Computed values

Task: estimate the PBEsol on HSE06 geometries result for P on Si's site next to P on Si's site in β-Si3N4 (P63/m) (charge -1, spin 1/2, about C1 symmetry, nucleus: N with 2 Si at 1.73 Å and 1 P at 1.76 Å, 1.76 Å from the atom with the most spin) (remark: this charge is never the stable one).
Answer: isotropic ¹⁴N hyperfine coupling a -0.41 MHz, axial ¹⁴N hyperfine coupling b (A∥ = a + 2b) 2.43 MHz, quadrupole coupling eQVzz/h of ¹⁴N -2.65 MHz and net spin on the atom (in its Voronoi cell) 0.057 electrons